Crystal  Case  Theory  Remark  Result
m-ZrO2 (-111) slab in vacuum (P21/c, 6 cation layers)  unpassivated, 44 Å² cell containing 1 Sr_Zr and 1 oxygen vacancy, dopants in the second cation layer from the surface  r2SCAN on r2SCAN+rVV10 geometries  not checked against measurements; includes a move of the O vacancy to the surface  dissolution energy of rocksalt SrO with displaced host cations forming monoclinic ZrO2 0.752 eV per Sr; ΔE_vac(doped) − ΔE_vac(undoped) with ΔE_vac taken as dopant-side face minus far face -0.62 eV
m-Hf0.5Zr0.5O2 (111) slab in vacuum (P21/c, 6 cation layers)  alternating Hf and Zr layers, bare, 1 Sr and 1 V_O per 49 Å² cell with Sr substituted for Hf, dopants in the second cation layer  PBEsol on r2SCAN+rVV10 geometries  not checked against measurements  dissolution energy of rocksalt SrO with displaced host cations forming monoclinic HfO2 0.140 eV per Sr; ΔE_vac(doped) − ΔE_vac(undoped) with ΔE_vac taken as dopant-side face minus far face -0.30 eV
6-cation-layer unsupported (101) slab of anatase TiO2 (space group I41/amd)  dopants in the second cation layer: 1 Sr for Ti and 1 O vacancy in a bare 2×1 cell of 39 Å²  one-shot HSE06 on r2SCAN+rVV10 orbitals and geometries  not checked against measurements  solution energy (taking up rock-salt SrO and giving off rutile TiO2) 0.639 eV per Sr